First-principles data

MgZrO3 in R-3, (0001)-oriented surface, 9.4 Å thick
functional: HISS
remark: doubtful: it includes the strain energy of another functional's geometry
surface energy: 1.27 J/m^2